First-principles data

PET-OMat-S (machine-learned potential) run on MoReS3Te [Pm], Sb replacing Mo (3-fold site), 1 of 4 replaced (remark: doubtful: it includes the strain energy of another functional's geometry) finished: substitution energy = 4.09 eV
r²SCAN+rVV10 run on wurtzite magnesium selenide [P63mc], Bi replacing Se, 1 of 36 replaced (remark: doubtful: it includes the strain energy of another functional's geometry) finished: substitution energy = 4.18 eV
r2SCAN run on beta-cristobalite silicon dioxide [I-42d], Be replacing Si, 1 of 16 replaced finished: substitution energy = 6.69 eV
r²SCAN+D3(BJ) run on Ca2RuAg3O6 [C2/m], Hg replacing Ag (3-fold site), 1 of 9 replaced (remark: not the ground state; doubtful: it includes the strain energy of another functional's geometry) finished: substitution energy = -0.15 eV
PBEsol run on Ga2Se2Te [I41md], Cl replacing Te, 1 of 8 replaced finished: substitution energy = 0.01 eV
r2SCAN run on Cs2AgNbSe4 [Fddd], Ti replacing Nb, 1 of 4 replaced finished: substitution energy = 0.19 eV
r2SCAN run on antiperovskite Ba3SnO [Pm-3m], As replacing O, 1 of 8 replaced (remark: doubtful) finished: substitution energy = 4.85 eV
PBEsol run on Ti4MnIr [P4/mmm], Co replacing Ir, 1 of 4 replaced finished: substitution energy = 1.17 eV
LDA run on CdI2-type tin(IV) selenide, B replacing Sn, 1 of 9 replaced (remark: doubtful: it includes the strain energy of another functional's geometry) finished: substitution energy = 2.12 eV
HSE06 run on V11Ru [C2/m], Hf replacing vanadium (site 3 of 5), 1 of 22 replaced finished: substitution energy = 1.16 eV
HSE06 run on RuZn6 [Fm-3m], In substituting for Zn, 1 in 24 finished: substitution energy = 0.65 eV
vdW-DF-C09 run on B20 ruthenium monosilicide, Pd replacing Si, 1 of 16 replaced (remark: doubtful: it includes the strain energy of another functional's geometry) finished: substitution energy = 2.83 eV
r2SCAN run on hcp gold [P63/mmc], Zn on a lattice site, 1 of 36 replaced (remark: doubtful) finished: substitution energy = -0.61 eV
r²SCAN+rVV10 run on PdAu2Sn3 [R-3c], Ag replacing Pd, 1 of 4 replaced finished: substitution energy = 1.16 eV
r²SCAN+SOC run on SnTe3 [P4/mmm], Bi replacing Sn, 1 of 8 replaced (remark: doubtful) finished: substitution energy = 0.16 eV
SevenNet-0 (machine-learned potential) run on Ta2W2MoN5 [P-6m2], Hf substituting for Ta, 1 in 8 finished: substitution energy = -1.10 eV
PBEsol run on hexagonal LiO [P63/mmc], Re substituting for Li (site 1 of 2), 1 in 16 (remark: doubtful: two programs disagree under PBEsol) finished: substitution energy = -3.71 eV
HSE06 run on Na2PbCdCl6 [R3], Mg replacing Na (site 1 of 2), 1 of 8 replaced (remark: doubtful) finished: substitution energy = 1.58 eV
r2SCAN run on CaCu3S3 [R-3], Ba replacing Ca, 1 of 8 replaced finished: substitution energy = 0.56 eV
PBEsol run on TiAg4 [C2/m], Sc replacing Ti, 1 of 6 replaced finished: substitution energy = -1.32 eV
optPBE-vdW run on wurtzite zinc(II) oxide, Be replacing Zn, 1 of 18 replaced finished: substitution energy = -2.20 eV
r2SCAN run on cubic perovskite BaNbO3 [Pm-3m], N replacing O, 1 of 24 replaced (remark: doubtful) finished: substitution energy = 2.41 eV
PET-OMat-S (machine-learned potential) run on A15 Mo3Ge, Sb replacing Mo, 1 of 24 replaced finished: substitution energy = 2.86 eV
PBEsol run on Zn3Al2Zr3N8 [Cm], S substituting for N (site 5 of 6), 1 in 16 finished: substitution energy = -0.54 eV